DFT results

Compound; System; Method; Remark; Result
ZrO₂:La,Nb (6.25 and 6.25 cat%, respectively) in the monoclinic P21/c phase; film constrained in plane to the (001) net of the polar phase, biaxially strained by 0%, own lowest-energy orientation, alloy modeled by one Zr₂₈La₂Nb₂O₆₄ SQS; r2SCAN+rVV10; -; "cell volume per cation 35.30 Å^3; half the trace of the in-plane stress tensor (tensile positive) -0.7 GPa"
calcium-doped HfO₂ in the polar Pca2_1 phase, Ca on 3.12% of cation sites with compensating V_O on 1.56% of O sites; (111) layer under equibiaxial strain of -2%, one Hf₃₁CaO₆₃ special quasi-random cell, domain-wall-free polarization reversal through the tetragonal phase; r2SCAN+rVV10; the tetragonal structure is no minimum here, so the path may pass by others; "transition-state cell volume normalized per cation site 33.02 Å^3; computed E_gap (at the transition state) 4.33 eV"
Zn/Ti co-substituted wurtzite GaN with cation-site fractions of 16.7% Zn and 16.7% Ti; (0001) film, in-plane biaxial strain +2%, a single quasi-random Ga₃₂Zn₈Ti₈N₄₈ configuration; r2SCAN+rVV10; -; "cell volume per cation 23.70 Å^3; c/a ratio 1.560; mean u parameter 0.3851; half the trace of the in-plane stress tensor (tensile positive) 6.9 GPa"
monoclinic (P21/c) HfO2 with Ba on 3.12% of the cation sites and compensating vacancies on 1.56% of the O sites; clamped to the polar phase's (001) plane at 0% biaxial strain, in its own lowest orientation, one quasi-random Hf31BaO63 cell; r2SCAN+rVV10; -; "cell volume per cation 34.26 Å^3; half the trace of the in-plane stress tensor (tensile positive) -0.7 GPa"
strontium-doped ZrO₂ in the polar Pca2_1 phase, Sr on 3.12% of cation sites with compensating V_O on 1.56% of O sites; (001) film, in-plane biaxial strain 0%, a single quasi-random Zr₃₁SrO₆₃ configuration; r2SCAN+rVV10; -; "cell volume per cation 34.15 Å^3; mean anion polar displacement (fluorite reference) 0.282 angstrom; half the trace of the in-plane stress tensor (tensile positive) 0.0 GPa"
polar orthorhombic (Pca21) ZrO2 with Y on 12.5% of the cation sites and Ta on 12.5% of the cation sites; stress-free, one quasi-random Zr24Y4Ta4O64 cell; r2SCAN+rVV10; -; "cell volume per cation 34.14 Å^3; mean anion polar displacement (fluorite reference) 0.283 angstrom"
bismuth-doped ZrO₂ in the polar Pca2_1 phase, Bi on 6.25% of cation sites with compensating V_O on 1.56% of O sites; fully relaxed, single Zr₃₀Bi₂O₆₃ SQS; r2SCAN+rVV10; -; "cell volume per cation 34.42 Å^3; mean anion polar displacement (fluorite reference) 0.275 angstrom"
wurtzite GaN with Ca on 4.17% of the cation sites and Si on 4.17% of the cation sites; stress-free, one quasi-random Ga44Ca2Si2N48 cell, uniform polarization reversal through the layered hexagonal structure; r2SCAN+rVV10; -; "transition-state cell volume normalized per cation site 22.29 Å^3; c/a ratio at the transition state 1.402; computed E_gap (at the transition state) 1.84 eV"
Pca21-phase ZrO₂ doped with 12.5% La and 6.25% Si (cation-site basis) and containing 3.12% compensating O vacancies (O-site basis); fully relaxed, single Zr₂₆La₄Si₂O₆₂ SQS; r2SCAN+rVV10; the polar phase is strongly distorted; "cell volume per cation 35.43 Å^3; mean anion polar displacement (fluorite reference) 0.201 angstrom"
Te-substituted Pca2₁ HfO₂, 3.12% of cation sites; fully relaxed, single Hf₃₁TeO₆₄ SQS; r2SCAN+rVV10; -; "cell volume per cation 33.27 Å^3; mean anion polar displacement (fluorite reference) 0.282 angstrom"
polar orthorhombic (Pca21) ZrO2 with La on 6.25% of the cation sites, Si on 3.12% of the cation sites and compensating vacancies on 1.56% of the O sites; stress-free, one quasi-random Zr29La2SiO63 cell, uniform polarization reversal with oxygen crossing the cation planes, through Pbcm; r2SCAN+rVV10; -; "transition-state cell volume normalized per cation site 33.85 Å^3; computed E_gap (at the transition state) 3.91 eV"
AlN held in the flat h-BN-type structure with 25% cation substitution by indium arranged as complete [0001] columns; fully relaxed Al₃₆In₁₂N₄₈ supercell; r2SCAN+rVV10; -; "cell volume per cation 22.00 Å^3; c/a ratio 1.307"